Relaxed structures from a DFT study of the reaction Zn-O + CH3OH → Zn-OCH3 + H-O of one molecule with one Zn-O bond in amorphous Zn2SiO4

They can include metastable forms, forms that only their symmetry keeps from distorting, and reference structures, such as a clean host or a free molecule. Many lattices were held, and may come from another functional. Learned potentials proposed many of the starting structures, and made any amorphous part.

A cell of the film with the gas or its products, at a minimum along the reaction's path (1 C, 4 H, 65 O, 16 Si and 32 Zn atoms), relaxed in r2SCAN+rVV10:
118
Lattice="11.0656 0.1353 -0.1049 0.1391 10.9908 -0.0523 -0.1065 -0.0518 11.2857" pbc="T T T"
Zn 9.112 7.918 -0.097
O 0.92 1.864 -0.003
O 11.064 7.61 -0.016
O 2.518 6.576 0.218
Zn 0.839 9.37 0.334
O 10.138 10.388 0.311
O 0.511 4.812 0.542
O 7.71 6.652 0.493
O 4.677 7.865 0.537
H 6.049 10.116 0.71
O 6.55 2.565 0.824
O 8.872 3.831 0.782
O 8.107 9.125 1.211
O 3.569 1.568 1.257
Zn 2.073 2.897 1.401
Zn 6.552 7.952 1.368
Si 9.253 10.156 1.69
Zn 7.868 5.19 1.786
Zn 3.486 8.284 2.042
O 1.792 9.196 2.013
O 8.483 0.589 2.208
Zn 10.883 4.903 2.306
O 3.111 4.463 2.364
Zn 7 1.802 2.534
O 4.828 10.522 2.583
Si 3.92 0.965 2.744
O 0.733 3.08 2.775
O 6.288 5.183 2.793
O 1.053 6.241 2.835
O 10.206 9.569 2.878
O 9.312 5.689 2.998
Zn 4.85 4.035 3.129
O 5.641 8.242 3.059
Si 2.487 5.634 3.343
Zn 0.461 8.012 3.278
Zn 1.119 10.557 3.316
O 5.042 2 3.355
O 3.464 6.934 3.475
O 2.652 0.71 3.695
Si 5.597 9.691 3.79
O 10.879 1.117 3.963
Zn 6.265 6.615 4.026
Zn 8.982 0.759 4.098
O 8.02 7.617 4.224
O 6.991 10.354 4.157
O 7.605 2.269 4.296
Si 0.421 2.468 4.267
Si 9.022 6.379 4.432
O 10.461 3.729 4.768
O 2.259 5.057 4.84
O 1.227 9.142 4.764
O 10.452 6.872 5.082
O 4.889 3.944 5.182
Zn 8.135 9.25 5.239
O 4.672 9.531 5.155
Zn 5.812 2.222 5.26
Zn 8.625 3.5 5.298
Zn 3.844 7.69 5.252
O 1.563 2.368 5.404
Zn 0.458 5.137 5.507
O 8.26 5.377 5.479
Zn 2.551 0.745 5.731
O 5.356 6.523 5.75
O 9.038 10.984 5.845
Zn 2.716 3.678 6.267
Si 1.521 8.981 6.331
Si 5.143 5.041 6.368
O 6.322 0.897 6.555
O 2.404 7.621 6.555
Si 7.909 0.908 6.882
O 3.699 1.993 6.888
O 2.341 10.262 6.906
Zn 5.36 10.274 6.89
O 8.533 2.423 6.977
Zn 10.134 7.466 6.961
O 8.486 8.465 7.012
O 6.319 4.457 7.327
O 1.125 4.697 7.301
O 0.221 8.829 7.328
O 3.849 4.993 7.402
Zn 7.951 5.467 7.444
Zn 10.125 10.385 7.694
O 9.848 5.816 7.873
Zn 2.619 6.371 8.03
O 6.15 9.095 8.103
O 8.233 0.185 8.289
Si 3.606 1.537 8.44
Si 7.539 8.381 8.369
Si 0.069 4.851 8.517
O 4.199 0.022 8.559
Zn 9.452 2.247 8.666
O 7.3 6.793 8.68
Zn 2.994 9.627 8.871
O 10.723 0.742 9
O 2.076 1.579 8.964
Zn 5.222 4.18 8.978
O 10.595 3.702 9.196
O 3.274 7.757 9.349
H 5.705 0.205 9.481
O 4.444 2.5 9.463
O 0.974 5.841 9.496
O 8.442 8.931 9.637
Si 1.024 0.845 9.97
O 7.004 4.024 10.018
O 4.697 5.692 10.21
Zn 8.661 10.864 10.2
Zn 6.674 5.953 10.283
O 1.764 10.341 10.268
O 6.034 0.264 10.417
O 8.534 1.869 10.405
H 5.814 9.223 10.395
Si 3.789 6.946 10.691
C 5.556 10.1 10.983
H 4.466 10.215 11.02
Si 7.653 3.031 11.117
Zn 10.453 3.267 11.147
Si 0.873 6.148 11.131
Zn 4.863 1.862 11.223

A cell of the film after the reaction (1 C, 4 H, 65 O, 16 Si and 32 Zn atoms), relaxed in r2SCAN+rVV10:
118
Lattice="11.0656 0.1353 -0.1049 0.1391 10.9908 -0.0523 -0.1065 -0.0518 11.2857" pbc="T T T"
Zn 10.561 3.275 -0.113
O 11.01 7.583 -0.099
Zn 9.067 7.947 -0.065
O 2.483 6.593 0.19
Zn 0.776 9.319 0.333
O 7.644 6.666 0.432
O 10.079 10.345 0.376
O 0.482 4.806 0.517
O 4.638 7.87 0.496
H 6.056 9.811 0.545
O 8.897 3.975 0.826
O 6.576 2.711 0.867
O 3.606 1.545 1.199
Zn 6.487 7.962 1.312
Zn 2.058 2.785 1.404
O 8.136 9.019 1.379
Zn 7.854 5.314 1.818
Si 9.247 10.107 1.791
Zn 3.414 8.238 1.974
O 1.755 9.17 1.985
O 8.457 0.537 2.279
O 3.057 4.411 2.347
Zn 10.794 4.891 2.273
Zn 7.061 1.858 2.519
O 5.05 10.617 2.548
Si 3.983 0.965 2.687
O 0.613 2.996 2.682
O 1.014 6.202 2.816
O 6.306 5.204 2.86
O 10.247 9.561 2.949
O 9.292 5.84 3.044
Zn 4.827 4.086 3.08
O 5.686 8.252 3.057
O 5.026 2.075 3.31
Si 2.457 5.604 3.311
Zn 0.443 7.958 3.328
Zn 1.091 10.529 3.312
O 3.461 6.893 3.394
O 2.698 0.632 3.601
Si 5.705 9.716 3.766
O 10.792 1.051 4.032
Zn 6.312 6.652 4.065
Zn 8.86 0.553 4.245
Si 0.354 2.409 4.203
O 7.607 2.204 4.333
O 7.111 10.285 4.272
Si 9.03 6.418 4.54
O 7.996 7.646 4.54
O 10.43 3.693 4.716
O 1.279 9.099 4.737
O 2.25 5.066 4.824
O 10.497 6.858 5.145
Zn 3.908 7.705 5.128
O 4.687 9.567 5.065
Zn 5.767 2.282 5.173
O 1.587 2.371 5.248
O 4.849 3.979 5.181
Zn 8.617 3.458 5.3
Zn 0.444 5.064 5.459
O 8.32 5.328 5.534
Zn 2.578 0.768 5.63
Zn 7.803 9.184 5.727
O 5.354 6.533 5.764
Zn 2.712 3.659 6.222
O 8.917 11.029 6.18
Si 1.656 8.961 6.286
Si 5.119 5.057 6.38
O 6.168 0.98 6.49
O 2.543 7.608 6.494
O 2.469 10.269 6.794
Zn 5.159 10.343 6.847
O 3.613 1.979 6.915
Si 7.695 1.037 6.984
Zn 10.379 7.399 7.046
O 8.418 2.499 7.074
O 1.102 4.653 7.261
O 6.29 4.495 7.359
O 3.823 4.968 7.405
O 8.937 8.621 7.357
O 0.448 8.796 7.375
O 6.527 9.131 7.431
Zn 7.952 5.453 7.474
Zn 10.174 10.293 7.62
O 9.85 5.78 7.932
Zn 2.619 6.366 7.979
Si 7.647 8.454 8.387
O 7.658 0.47 8.53
Si 3.553 1.478 8.458
Si 0.086 4.796 8.511
O 4.308 10.953 8.514
O 7.295 6.887 8.626
Zn 9.407 2.275 8.71
O 10.577 0.672 8.943
O 2.001 1.466 8.942
Zn 2.932 9.61 8.883
Zn 5.171 4.126 8.983
H 6.805 0.479 9.066
O 10.658 3.636 9.196
O 3.285 7.742 9.305
O 4.378 2.458 9.481
O 1.006 5.802 9.463
O 8.168 9.065 9.801
Si 0.91 0.763 9.925
O 7.039 4.05 9.985
H 5.733 9.363 10.09
O 4.679 5.678 10.193
Zn 6.646 5.976 10.202
O 1.618 10.245 10.199
O 8.63 1.973 10.531
Zn 8.472 10.953 10.513
O 6.237 0.307 10.629
Si 3.763 6.933 10.658
C 5.62 10.13 10.861
H 4.546 10.343 10.967
Si 0.845 6.128 11.092
Zn 5 1.767 11.193
Si 7.687 3.151 11.167
O 0.742 1.701 11.258

A cell of the film with the gas or its products, at a minimum along the reaction's path (1 C, 4 H, 65 O, 16 Si and 32 Zn atoms), relaxed in r2SCAN+rVV10:
118
Lattice="10.7586 0.0829 0.1027 0.0851 10.853 0.1202 0.1073 0.1251 11.2043" pbc="T T T"
O 8.915 3.315 0.3
O 5.551 7.527 0.391
O 0.48 7.687 0.369
Zn 0.863 4.38 0.524
Zn 5.282 1.076 1.003
Zn 2.412 1.934 0.96
O 7.253 0.647 1.093
Zn 7.295 6.971 1.106
O 4.443 4.862 1.289
O 2.047 5.896 1.331
Si 8.296 10.179 1.306
O 1.869 0.155 1.507
Si 3.005 9.778 1.515
Zn 6.131 3.97 1.844
O 4.542 10.272 1.821
Si 9.27 3.422 1.867
O 7.538 8.876 1.921
Zn 5.507 8.639 2.016
O 2.286 3.47 2.167
O 10.289 4.667 2.15
Si 3.115 4.931 2.183
Zn 0.896 7.438 2.271
O 6.807 5.702 2.388
O 5.19 2.41 2.469
O 2.592 8.511 2.453
Zn 0.275 0.282 2.581
O 10.166 2.169 2.576
O 9.317 10.509 2.558
O 7.862 3.242 2.68
Zn 8.023 1.339 2.93
Zn 0.678 3.388 3.3
O 5.347 7.598 3.634
O 3.254 5.481 3.677
Si 6.464 6.414 3.808
O 10.618 8.216 3.846
Zn 8.694 8.867 3.775
O 3.719 0.968 3.87
Si 5.075 1.814 3.951
O 6.457 0.822 4.057
Zn 3.463 7.719 4.133
O 1.253 0.208 4.232
O 7.897 7.143 4.18
O 6.104 5.344 4.944
Si 2.862 10.921 4.926
O 0.696 3.949 5.078
O 3.473 9.449 5.135
O 1.896 7.169 5.159
O 5.133 2.687 5.283
Zn 2.195 5.209 5.33
Zn 8.839 5.944 5.275
Si 0.473 7.906 5.266
O 8.257 10.158 5.27
Si 6.969 0.324 5.573
O 8.845 4.11 5.697
Zn 6.88 3.511 5.842
H 6.191 8.06 5.888
Zn 0.606 0.425 6.103
O 10.28 6.891 6.112
O 0.289 9.275 6.181
O 2.656 0.716 6.319
Si 10.315 3.603 6.286
O 7.514 1.602 6.417
Zn 4.781 5.447 6.415
O 10.243 1.984 6.451
O 5.819 10.582 6.519
O 3.252 4.286 6.632
Zn 3.61 2.382 6.837
O 8.008 7.815 6.834
Zn 9.162 9.344 6.791
C 6.586 7.851 6.88
Zn 4.081 9.419 6.994
O 4.077 7.214 7.057
H 6.27 6.871 7.218
O 6.213 4.541 7.402
H 8.28 6.993 7.428
H 6.256 8.597 7.594
O 10.642 4.33 7.695
Zn 8.823 1.736 7.891
Zn 10.657 6.281 7.933
Zn 5.855 0.556 8.192
O 1.834 6.132 8.161
Si 2.955 7.279 8.227
O 2.328 8.779 8.186
O 8.436 5.939 8.264
O 4.843 2.163 8.449
O 1.941 2.43 8.441
Zn 2.353 4.301 8.431
O 9.491 10.306 8.428
Si 7.235 4.822 8.586
Zn 0.605 9.433 8.822
O 4.677 10.006 8.848
O 8.016 3.45 8.924
O 10.38 7.825 9.217
O 10.099 2.044 9.347
O 7.452 0.749 9.355
Si 0.92 1.813 9.53
O 7.296 9.012 9.48
O 1.223 0.197 9.585
Zn 9.829 4.003 9.632
Si 8.37 10.201 9.619
O 3.716 7.085 9.705
Zn 7.699 7.195 9.655
Zn 3.174 10.746 9.747
O 3.754 4.124 9.897
O 6.537 5.593 9.851
Si 4.574 2.729 9.951
Zn 5.12 8.699 10.139
O 10.875 5.529 10.371
Zn 7.73 2.306 10.616
Zn 4.8 5.673 10.685
Si 10.379 7.071 10.668
O 3.827 1.48 10.801
O 1.138 2.667 10.945
O 5.892 2.865 10.945
O 9.125 10.109 11.074
O 8.873 6.987 11.203
Zn 2.516 7.481 11.19
O 3.172 9.326 11.193

A cell of the film with the gas or its products, at a minimum along the reaction's path (1 C, 4 H, 65 O, 16 Si and 32 Zn atoms), relaxed in r2SCAN+rVV10:
118
Lattice="10.7586 0.0829 0.1027 0.0851 10.853 0.1202 0.1073 0.1251 11.2043" pbc="T T T"
O 8.977 3.227 0.276
O 5.365 7.429 0.267
O 0.568 7.674 0.334
O 8.877 6.897 0.386
Zn 0.842 4.376 0.503
O 7.234 0.629 1.032
Zn 5.281 0.987 0.994
Zn 2.409 1.92 0.96
O 4.406 4.821 1.275
O 2.018 5.809 1.304
Si 8.313 10.191 1.316
O 1.967 0.094 1.536
Si 3.087 9.694 1.476
Zn 6.146 3.925 1.621
Si 9.39 3.334 1.837
O 4.64 10.121 1.756
Zn 5.666 8.419 1.891
O 7.589 8.897 1.959
O 10.159 4.769 2.064
Si 3.101 4.893 2.197
O 6.818 5.668 2.152
Zn 8.746 6.088 2.156
Zn 0.964 7.404 2.245
O 2.363 3.392 2.263
O 10.458 2.215 2.397
O 2.66 8.414 2.39
Zn 0.28 0.214 2.454
O 5.375 2.356 2.456
O 9.286 10.622 2.593
O 8.008 3.198 2.694
Zn 7.909 1.338 2.853
Zn 1.044 2.747 3.577
Si 6.485 6.256 3.646
O 5.443 7.533 3.637
O 3.221 5.554 3.66
O 10.57 8.256 3.719
Zn 8.596 8.772 3.733
O 3.811 0.949 3.785
Si 5.173 1.773 3.933
O 8.052 6.84 3.967
O 1.286 0.698 4.131
O 6.506 0.717 4.064
Zn 3.452 7.674 4.124
Si 2.762 0.178 4.713
O 6.088 5.198 4.779
O 0.661 3.916 5.005
O 3.222 9.481 5.004
O 1.7 7.145 5.12
Si 0.379 8.051 5.177
O 5.195 2.608 5.29
Zn 2.125 5.211 5.308
O 8.095 9.827 5.37
Si 6.914 0.147 5.579
H 6.351 7.994 5.622
O 8.779 4.143 5.69
Zn 6.881 3.5 5.844
Zn 8.396 6.078 5.89
O 0.323 9.522 5.919
Zn 0.652 0.557 6.118
Si 10.257 3.649 6.222
O 9.95 7.393 6.2
O 2.706 0.773 6.254
O 6.756 7.396 6.276
O 10.176 2.022 6.412
Zn 4.858 5.565 6.359
O 5.655 10.494 6.41
O 7.459 1.378 6.488
O 3.304 4.354 6.567
Zn 3.68 2.454 6.825
Zn 9.254 9.22 6.82
O 4.012 7.306 6.921
Zn 3.898 9.521 6.929
O 6.21 4.606 7.38
H 6.38 9.004 7.509
O 10.674 4.389 7.605
C 6.784 8.006 7.567
Zn 8.807 1.711 7.884
Zn 10.49 6.353 7.924
H 7.805 7.976 7.947
O 8.459 5.927 7.953
O 1.73 6.181 8.012
Zn 5.87 0.577 8.12
Si 2.873 7.315 8.1
O 2.223 8.816 8.094
Zn 2.342 4.367 8.34
H 6.186 7.398 8.251
O 4.881 2.186 8.45
O 1.975 2.468 8.386
Si 7.301 4.936 8.522
O 9.414 10.183 8.453
O 4.633 10.075 8.783
O 8.015 3.499 8.88
Zn 0.572 9.438 8.981
O 7.468 0.736 9.335
O 10.14 2.08 9.272
O 10.291 7.851 9.3
Si 0.953 1.863 9.484
Zn 9.824 4.027 9.539
O 1.244 0.245 9.578
O 3.648 7.071 9.556
Si 8.345 10.167 9.713
O 3.77 4.16 9.841
O 6.631 5.62 9.847
Zn 3.199 10.825 9.765
Si 4.61 2.78 9.943
O 7.249 9.014 9.896
Zn 5.033 8.742 10.06
O 10.809 5.535 10.357
Zn 7.743 2.323 10.556
Zn 4.811 5.685 10.644
Si 10.353 7.078 10.724
O 3.879 1.521 10.816
Zn 7.283 7.223 10.78
O 1.202 2.707 10.901
O 5.924 2.937 10.947
Zn 2.558 7.415 11.12
O 3.153 9.316 11.127
O 9.229 10.192 11.113

A cell of the film after the reaction (1 C, 4 H, 65 O, 16 Si and 32 Zn atoms), relaxed in r2SCAN+rVV10:
118
Lattice="10.7586 0.0829 0.1027 0.0851 10.853 0.1202 0.1073 0.1251 11.2043" pbc="T T T"
O 8.826 3.376 0.232
O 0.369 7.808 0.274
Zn 0.88 4.432 0.446
Zn 3.371 7.223 0.508
O 5.278 7.765 0.556
Zn 2.362 1.896 0.843
Zn 5.27 1.142 0.927
Zn 7.039 7.029 0.856
O 7.265 0.683 1.079
O 4.426 4.885 1.158
O 2.087 5.937 1.308
Si 8.282 10.187 1.305
Si 3 9.817 1.449
O 1.83 0.148 1.504
Si 9.225 3.496 1.787
O 4.516 10.362 1.751
O 7.514 8.891 1.925
Zn 6.107 4.114 1.964
O 2.255 3.45 2.057
O 10.306 4.683 2.063
Si 3.118 4.875 2.119
Zn 0.933 7.478 2.126
Zn 5.555 8.836 2.224
O 5.192 2.464 2.419
O 6.756 5.887 2.357
O 2.673 8.505 2.397
O 10.062 2.188 2.508
O 9.335 10.491 2.528
Zn 0.25 0.306 2.588
O 7.838 3.352 2.649
Zn 8.076 1.417 2.877
Zn 0.63 3.387 3.216
O 3.328 5.37 3.617
O 10.648 8.146 3.739
Zn 8.736 8.778 3.714
Si 6.497 6.497 3.845
O 5.354 7.689 3.752
O 3.775 0.958 3.881
Si 5.127 1.809 3.879
O 6.508 0.821 3.963
Zn 3.451 7.746 4.139
O 1.252 0.365 4.223
O 7.905 7.152 4.345
Si 2.756 0.134 4.814
O 6.085 5.367 4.915
O 0.695 3.86 5.016
O 1.884 7.091 5.061
O 3.334 9.469 5.134
O 5.217 2.709 5.196
Zn 2.189 5.144 5.215
Si 0.463 7.851 5.179
O 8.251 10.076 5.22
Si 6.981 0.262 5.482
Zn 6.934 3.534 5.811
O 8.852 4.156 5.824
Zn 8.53 6.101 5.899
H 6.21 7.952 5.987
O 0.242 9.256 6.011
Zn 0.516 0.327 6.084
O 10.301 6.886 6.124
O 2.675 0.784 6.325
Si 10.331 3.56 6.261
O 7.484 1.536 6.363
O 10.207 1.938 6.44
Zn 4.771 5.5 6.4
O 5.774 10.55 6.365
Zn 3.777 2.422 6.597
O 3.253 4.273 6.561
Zn 9.125 9.159 6.712
Zn 4.095 9.297 6.912
O 3.949 7.228 7.04
C 6.536 7.848 7.025
O 7.938 7.682 7.127
O 6.246 4.606 7.359
H 6.059 6.983 7.487
H 6.224 8.724 7.588
O 10.841 4.222 7.668
Zn 8.758 1.693 7.855
Zn 10.776 6.21 7.877
Zn 5.857 0.521 8.04
O 4.762 2.083 8.334
Zn 2.219 4.094 8.267
O 1.886 6.01 8.298
Si 2.941 7.221 8.339
O 8.651 5.576 8.398
O 2.204 8.657 8.399
O 1.895 2.174 8.528
O 9.331 9.966 8.459
Si 7.253 4.713 8.601
O 4.529 10.086 8.694
Zn 2.954 0.384 8.927
O 7.836 3.239 8.874
H 10.043 8.704 8.892
Zn 7.853 7.188 9.231
O 10.331 7.756 9.162
O 7.369 0.66 9.291
O 9.987 2.011 9.351
Si 0.774 1.733 9.636
Zn 9.719 4.038 9.552
Si 8.221 10.098 9.631
O 3.891 7.049 9.702
O 7.101 8.923 9.663
O 1.171 0.172 9.82
O 3.647 3.993 9.771
O 6.575 5.593 9.812
Si 4.52 2.632 9.855
Zn 5.036 8.843 10.07
Zn 1.394 9.133 10.103
Zn 4.782 5.407 10.401
O 10.793 5.566 10.378
Zn 7.71 2.226 10.603
O 3.764 1.425 10.709
Si 10.263 7.066 10.693
O 5.836 2.806 10.818
O 1.012 2.695 10.961
O 8.725 7.053 11.094
O 9.047 10.088 11.052
O 3.088 9.279 11.163

A cell of the film after the gas was taken out (64 O, 16 Si and 32 Zn atoms), relaxed in r2SCAN+rVV10:
112
Lattice="10.7586 0.0829 0.1027 0.0851 10.853 0.1202 0.1073 0.1251 11.2043" pbc="T T T"
O 8.928 3.269 0.249
Zn 0.856 4.422 0.327
O 5.723 7.579 0.395
O 0.347 7.567 0.486
Zn 5.286 1.062 0.969
Zn 2.381 1.952 0.956
O 2.233 5.652 0.981
O 7.204 0.511 1.119
Zn 7.405 6.886 1.123
Si 8.298 10.094 1.339
O 1.862 0.153 1.461
O 4.629 4.856 1.463
Si 2.975 9.765 1.479
O 4.532 10.198 1.745
Si 9.355 3.397 1.794
O 10.339 4.691 1.982
Si 3.151 4.905 2.126
Zn 5.567 8.621 2.062
O 7.638 8.784 2.085
O 2.446 3.401 2.264
Zn 6.225 4.047 2.256
Zn 0.652 7.807 2.335
O 2.481 8.515 2.429
O 10.32 2.218 2.488
O 5.378 2.299 2.538
O 9.351 10.55 2.516
Zn 0.292 0.329 2.576
O 7.035 5.82 2.594
O 7.986 3.218 2.686
Zn 7.962 1.318 2.842
Zn 0.735 3.528 3.209
O 3.001 5.654 3.55
O 5.249 7.563 3.626
O 3.832 0.758 3.859
Zn 8.56 8.809 3.946
Si 5.163 1.63 3.981
Si 6.422 6.474 3.967
O 10.501 8.353 4.014
O 6.575 0.66 4.133
Zn 3.317 7.674 4.113
O 1.298 0.147 4.191
O 7.647 7.261 4.717
O 5.935 5.245 4.881
Si 2.882 10.826 4.942
O 0.537 4.137 4.963
O 3.427 9.334 5.197
O 5.164 2.525 5.298
Zn 2.12 5.236 5.302
O 1.697 7.173 5.314
Si 0.382 8.087 5.431
O 8.337 9.977 5.536
Si 7.039 0.171 5.674
O 8.681 4.176 5.694
Zn 6.835 3.409 5.886
Zn 0.594 0.564 6.018
Zn 8.441 6.084 6.011
Si 10.195 3.745 6.182
O 2.653 0.731 6.269
O 10.229 2.124 6.342
O 0.399 9.453 6.341
Zn 4.781 5.458 6.431
O 9.96 7.367 6.408
O 7.491 1.483 6.526
O 3.238 4.283 6.512
O 5.861 10.409 6.558
Zn 3.614 2.37 6.774
Zn 4.309 9.267 6.982
Zn 9.053 9.056 7.132
O 4.336 7.2 7.212
O 6.022 4.349 7.43
O 10.53 4.526 7.572
Zn 8.935 1.698 7.83
O 8.029 6.076 7.922
Zn 10.816 6.397 7.952
O 1.97 6.148 8.124
Zn 5.925 0.5 8.207
O 2.523 8.775 8.201
O 1.915 2.53 8.31
Si 3.111 7.271 8.294
O 4.753 2.012 8.418
Zn 2.49 4.328 8.381
O 9.688 10.514 8.431
Si 7.096 4.84 8.503
Zn 0.767 9.542 8.525
O 7.72 9.003 8.775
O 8.01 3.546 8.858
O 4.808 9.948 8.958
O 10.54 7.953 9.213
O 10.145 2.15 9.278
O 7.492 0.7 9.403
Si 0.969 1.882 9.442
Zn 7.437 7.27 9.449
O 1.304 0.276 9.479
Zn 9.786 4.069 9.523
Si 8.512 10.221 9.527
Zn 3.228 10.729 9.681
O 6.473 5.595 9.816
O 3.741 7.019 9.812
Si 4.565 2.632 9.91
O 3.802 4.062 9.874
O 10.774 5.606 10.235
Zn 4.972 8.647 10.269
Zn 7.739 2.347 10.519
Si 10.293 7.142 10.603
O 3.788 1.446 10.809
Zn 4.804 5.543 10.775
O 1.204 2.72 10.862
O 5.896 2.737 10.856
O 8.728 7.08 10.939
O 8.999 9.908 11.06
Zn 2.405 7.443 11.222
O 3.085 9.269 11.168

A cell of the film with the gas or its products, at a minimum along the reaction's path (1 C, 4 H, 65 O, 16 Si and 32 Zn atoms), relaxed in r2SCAN+rVV10:
118
Lattice="10.7586 0.0829 0.1027 0.0851 10.853 0.1202 0.1073 0.1251 11.2043" pbc="T T T"
O 0.119 7.704 0.204
O 5.464 7.945 0.474
Zn 5.082 1.048 0.628
Zn 0.297 4.26 0.613
Zn 2.285 1.777 0.668
H 6.326 5.131 0.672
Zn 3.619 7.266 0.732
C 7.181 4.473 0.895
O 4.015 5.312 0.95
Zn 7.021 6.91 1.149
O 8.59 2.086 1.2
Si 8.425 9.838 1.201
O 7.03 10.751 1.242
H 6.7 3.636 1.392
O 1.709 0.063 1.456
H 7.934 4.911 1.55
O 1.494 5.671 1.541
Si 2.931 9.783 1.469
O 4.35 10.467 1.785
O 2.33 3.251 1.926
Si 2.827 4.82 1.943
Zn 5.825 9.232 1.943
O 7.898 8.471 1.966
Zn 0.799 7.404 2.059
O 5.277 2.163 2.248
O 9.565 10.258 2.221
O 9.98 4.226 2.3
O 2.662 8.392 2.35
Zn 7.17 1.34 2.43
Si 9.164 2.846 2.535
Zn 0.264 0.134 2.679
O 6.375 6.051 2.884
O 10.288 1.917 3.278
Zn 0.942 3.127 3.301
O 7.832 2.874 3.498
O 3.264 5.08 3.48
Si 4.918 1.71 3.744
O 10.657 8.13 3.73
O 5.46 8.495 3.655
Zn 5.148 4.749 3.802
Zn 8.808 8.842 3.769
O 3.431 1.165 3.951
O 6.086 0.577 4.125
Si 6.238 7.145 4.101
Zn 3.552 8.097 4.181
O 1.14 0.201 4.445
O 5.154 2.989 4.748
O 7.698 7.449 4.742
O 5.114 6.431 5.03
O 2.019 7.174 4.976
O 8.512 10.415 4.957
Si 2.626 0.253 5.067
O 0.868 3.779 5.067
Si 0.516 7.795 5.133
Zn 2.18 5.241 5.178
O 3.392 9.65 5.337
Si 7.021 0.115 5.44
Zn 7.29 3.195 5.379
Zn 10.203 0.222 5.526
O 8.982 4.195 5.612
Zn 8.646 6.095 5.673
O 10.469 6.663 5.947
O 0.249 9.118 6.039
Si 10.371 3.539 6.177
O 7.274 1.464 6.337
O 10.117 1.947 6.433
O 2.857 1.02 6.48
Zn 3.976 2.663 6.45
O 6.244 10.028 6.539
O 3.228 4.411 6.587
O 6.224 4.508 6.642
Zn 4.646 5.718 6.751
Zn 4.49 9.22 6.871
O 3.95 7.418 7.378
O 10.741 4.288 7.607
O 8.174 6.061 7.635
Zn 8.701 1.602 7.794
Zn 10.744 6.259 7.802
Si 7.131 4.816 7.927
Zn 5.835 0.446 7.996
O 4.827 2.104 8.138
Zn 10.816 9.203 8.056
Zn 2.118 4.1 8.231
O 9.256 10.318 8.212
O 1.832 6.053 8.334
O 7.948 3.512 8.396
Zn 2.712 0.48 8.498
Si 2.792 7.331 8.536
O 1.611 2.273 8.591
O 1.867 8.672 8.616
O 4.381 10.142 8.637
O 10.018 7.619 9.025
Zn 7.646 7.22 9.103
O 6.297 5.497 9.199
O 7.021 8.989 9.237
O 7.313 0.699 9.307
Zn 9.634 4.082 9.268
Si 8.187 10.114 9.416
O 9.729 2.096 9.496
O 3.652 3.929 9.606
O 0.944 0.146 9.656
Si 0.551 1.728 9.696
Si 4.508 2.558 9.667
O 3.716 7.134 9.885
Zn 4.977 8.941 10.011
H 7.266 4.598 10.187
Zn 4.62 5.43 10.197
O 10.519 5.436 10.38
O 3.627 1.393 10.463
Si 10.016 6.999 10.55
Zn 1.236 9.24 10.467
Zn 7.86 2.165 10.593
O 5.837 2.588 10.611
O 8.973 9.892 10.844
O 7.891 4.229 10.864
O 8.444 6.952 10.927
O 0.772 2.571 11.087
O 3.051 9.27 11.184

A cell of the film with the gas or its products, at a minimum along the reaction's path (1 C, 4 H, 65 O, 16 Si and 32 Zn atoms), relaxed in r2SCAN+rVV10:
118
Lattice="10.7586 0.0829 0.1027 0.0851 10.853 0.1202 0.1073 0.1251 11.2043" pbc="T T T"
O 0.087 7.704 0.187
O 6.075 5.293 0.325
O 5.413 8.103 0.492
Zn 5.066 0.987 0.628
Zn 2.275 1.851 0.697
Zn 0.298 4.296 0.659
C 7.118 4.387 0.723
Zn 3.598 7.341 0.672
H 5.265 5.226 0.954
O 3.826 5.439 1.027
O 8.561 2.18 1.061
H 6.641 3.488 1.074
Zn 6.959 6.977 1.059
Si 8.393 9.831 1.194
O 7.004 10.744 1.251
O 1.696 0.124 1.44
H 7.715 4.829 1.522
Si 2.894 9.819 1.478
O 1.364 5.682 1.742
O 4.324 10.46 1.829
O 2.278 3.307 1.966
Zn 0.759 7.469 2.048
O 7.872 8.464 1.962
Si 2.735 4.883 2.078
Zn 5.8 9.235 2.065
O 5.258 2.154 2.232
O 9.548 10.265 2.188
Zn 7.147 1.38 2.34
O 9.908 4.281 2.29
Si 9.136 2.877 2.44
O 2.592 8.454 2.373
Zn 0.243 0.145 2.651
O 6.346 6.027 2.865
O 10.262 1.94 3.166
Zn 0.876 3.158 3.327
O 7.815 2.857 3.422
O 3.298 5.074 3.575
Si 4.918 1.688 3.731
O 10.659 8.178 3.737
O 5.426 8.403 3.747
Zn 8.803 8.809 3.755
O 3.425 1.157 3.914
Zn 5.186 4.7 3.893
O 6.103 0.563 4.112
Si 6.27 7.06 4.132
Zn 3.5 8.171 4.162
O 1.125 0.245 4.414
O 7.757 7.388 4.71
O 5.149 2.937 4.758
O 8.524 10.374 4.944
O 2.037 7.175 4.954
Si 2.607 0.299 5.053
O 1.016 3.728 5.111
Si 0.536 7.791 5.117
O 5.325 6.263 5.168
Zn 7.422 3.122 5.322
Zn 2.29 5.259 5.28
O 3.361 9.694 5.341
Zn 10.216 0.165 5.49
O 9.13 4.12 5.542
Si 7.124 10.948 5.543
Zn 8.703 6.003 5.617
O 10.499 6.65 5.92
O 0.288 9.11 6.035
Si 10.489 3.485 6.177
O 7.374 1.417 6.341
O 10.218 1.891 6.431
Zn 4.016 2.698 6.449
O 2.847 1.078 6.458
O 6.239 10.034 6.525
O 6.485 4.256 6.61
O 3.359 4.476 6.692
Zn 4.82 5.755 6.936
Zn 4.478 9.243 6.856
O 3.858 7.467 7.293
O 10.808 4.259 7.598
O 8.37 5.928 7.637
Zn 8.843 1.411 7.759
Zn 10.759 6.241 7.771
Si 7.193 4.799 7.93
Zn 5.846 0.487 7.957
Zn 10.848 9.16 8.039
O 4.811 2.12 8.163
O 9.281 10.251 8.21
Zn 2.22 4.144 8.302
O 1.825 6.072 8.387
Zn 2.733 0.525 8.476
Si 2.791 7.364 8.519
O 1.682 2.32 8.625
O 6.074 5.807 8.627
O 1.862 8.697 8.644
O 4.388 10.187 8.622
O 7.838 3.689 8.909
Zn 7.683 7.208 8.977
O 10.029 7.602 9.004
O 7.35 0.678 9.233
Zn 9.711 4.105 9.211
O 7.021 8.959 9.185
O 9.77 2.111 9.404
Si 8.18 10.073 9.396
O 0.954 0.181 9.642
Si 0.584 1.763 9.689
Si 4.529 2.564 9.703
O 3.742 3.975 9.696
O 3.767 7.183 9.837
Zn 4.766 5.515 10.046
Zn 4.989 8.999 9.992
Zn 7.844 2.224 10.446
O 10.491 5.42 10.409
O 3.617 1.431 10.505
Si 9.992 6.992 10.53
Zn 1.189 9.275 10.467
O 5.878 2.497 10.61
O 8.408 6.921 10.849
O 8.938 9.868 10.836
O 0.751 2.611 11.08
H 7.852 4.373 11.055
O 2.993 9.289 11.198
